Computed values

| Compound | System | Functional | Remark | Result |
|---|---|---|---|---|
| the transition state in the aqueous cleavage of the Ge-H bond of GeH(GeH3)2-H (a cluster model of germanium) by HF2⁻ with NH4⁺ | 3 further explicit waters, etchant at 1 mol/L, its parts already together, direct path with no adduct; at this point: 2 Ge-F bonds form, Ge-H breaks and H transfer | ωB97M-V/SMD//B3LYP-D4 | - | Ge-H Wiberg bond order (bond to the leaving group) 0.34; IAO atomic charge at the Ge centre 0.42 e; q_IAO(leaving H) -0.23 e |
| transition state in the aqueous oxidation of the Ge-H bond of GeH(GeH3)2-H (a cluster model of germanium) by H2O2 | 3 further explicit waters, etchant at 1 mol/L, one-step oxidation; at this point: Ge-O forms, H-O forms, Ge-H breaks, O-O breaks and 4 H transfers | ωB97M-V/SMD//B3LYP-D4 | probably too high, as this functional overestimates saddles with a long O-O bond | Ge-H Wiberg bond order (bond to the leaving group) 0.61; IAO atomic charge at the Ge centre 0.20 e; q_IAO(leaving H) 0.05 e; Wiberg bond index of the forming Ge–O bond 0.12 |
| second transition state in the aqueous oxidation of the Ge-H bond of Ge(GeH3)F2-H (a cluster model of germanium) by H2O2 | 3 further explicit waters, etchant at 1 mol/L, multistep oxidation; at this point: H-O forms, Ge-H breaks and O-O breaks | ωB97M-V/SMD//B3LYP-D4 | probably too high, as this functional overestimates saddles with a long O-O bond | Ge-H Wiberg bond order (bond to the leaving group) 0.64; IAO atomic charge at the Ge centre 1.20 e; q_IAO(leaving H) -0.03 e |
| second transition state in the aqueous cleavage of the Ge-H bond of Ge(GeH3)(OH)2-H (a cluster model of germanium) by HF | 3 further explicit waters, etchant at 1 mol/L, associative path; at this point: Ge-H breaks and H transfer | ωB97M-V/SMD//B3LYP-D4 | - | Ge-H Wiberg bond order (bond to the leaving group) 0.35; IAO atomic charge at the Ge centre 1.27 e; q_IAO(leaving H) -0.22 e |
| transition state in the aqueous cleavage of the Ge-H bond of GeH(GeH3)2-H (a cluster model of germanium) by HF2⁻ | 1 further explicit water, etchant at 1 mol/L, direct path with no adduct; at this point: Ge-F forms, Ge-H breaks and H transfer | ωB97M-V/SMD//B3LYP-D4 | - | Ge-H Wiberg bond order (bond to the leaving group) 0.41; IAO atomic charge at the Ge centre 0.45 e; q_IAO(leaving H) -0.27 e; Wiberg bond index of the forming Ge–F bond 0.34 |
| the first intermediate in the aqueous cleavage of the Ge-H bond of GeH(SiH3)(OH)-H (a cluster model of SiGe) by F⁻ | 3 further explicit waters, etchant at 1 mol/L, associative path; at this point: adduct | ωB97M-V/SMD//B3LYP-D4 | - | Ge-H Wiberg bond order (bond to the leaving group) 0.94; IAO atomic charge at the Ge centre 0.67 e; q_IAO(leaving H) -0.11 e; Wiberg bond index (WBI) for the new Ge-F bond 0.24 |
| the intermediate in the aqueous oxidation of the Ge-H bond of Ge(SiH3)2F-H (a cluster model of SiGe) by H2O2 | 3 further explicit waters, etchant at 1 mol/L, multistep oxidation; at this point: adduct | ωB97M-V/SMD//B3LYP-D4 | - | Ge-H Wiberg bond order (bond to the leaving group) 0.92; IAO atomic charge at the Ge centre 0.50 e; q_IAO(leaving H) -0.09 e; Wiberg bond index (WBI) for the new Ge-O bond 0.46 |
| intermediate in the aqueous cleavage of the Ge-H bond of GeH(GeH3)F-H (a cluster model of germanium) by F⁻ | 3 further explicit waters, etchant at 1 mol/L, associative path; at this point: adduct | ωB97M-V/SMD//B3LYP-D4 | - | Ge-H Wiberg bond order (bond to the leaving group) 0.94; IAO atomic charge at the Ge centre 0.75 e; q_IAO(leaving H) -0.11 e |
| first intermediate in the aqueous cleavage of the Ge-H bond of GeF3-H by HF2⁻ | 3 further explicit waters, etchant at 1 mol/L, associative path; at this point: adduct | ωB97M-V/SMD//B3LYP-D4 | - | Ge-H Wiberg bond order (bond to the leaving group) 0.88; IAO atomic charge at the Ge centre 1.64 e; q_IAO(leaving H) -0.10 e |
| the transition state in the aqueous cleavage of the Ge-H bond of GeH(SiH3)2-H (a cluster model of SiGe) by OH⁻ | 3 further explicit waters, etchant at 1 mol/L, direct path with no adduct; at this point: Ge-O forms, Ge-H breaks and H transfer | ωB97M-V/SMD//B3LYP-D4 | - | Ge-H Wiberg bond order (bond to the leaving group) 0.17; IAO atomic charge at the Ge centre 0.43 e; q_IAO(leaving H) -0.34 e; Wiberg bond index of the forming Ge–O bond 0.60 |
| intermediate in the aqueous oxidation of the Ge-H bond of Ge(GeH3)2F-H (a cluster model of germanium) by HO2⁻ | 3 further explicit waters, etchant at 1 mol/L, multistep oxidation; at this point: adduct | ωB97M-V/SMD//B3LYP-D4 | - | Ge-H Wiberg bond order (bond to the leaving group) 0.92; IAO atomic charge at the Ge centre 0.59 e; q_IAO(leaving H) -0.10 e; Wiberg bond index (WBI) for the new Ge-O bond 0.45 |
| first transition state in the aqueous cleavage of the Ge-H bond of Ge(SiH3)3-H (a cluster model of SiGe) by F⁻ | 3 further explicit waters, etchant at 1 mol/L, direct path with no adduct; at this point: Ge-F forms, Ge-O forms and Ge-H breaks | ωB97M-V/SMD//B3LYP-D4 | - | Ge-H Wiberg bond order (bond to the leaving group) 0.04; IAO atomic charge at the Ge centre 0.34 e; q_IAO(leaving H) -0.52 e |
| solution-phase Ge(SiH3)2F-H (in H2O) | before any attack on the bond shown by the dash | ωB97M-V/SMD//B3LYP-D4 | - | Ge-H Wiberg bond order (bond to the leaving group) 0.94; IAO atomic charge at the Ge centre 0.55 e; q_IAO(leaving H) -0.08 e; E(HOMO) -9.676 eV; E(LUMO) (may correspond to a diffuse state) 0.758 eV |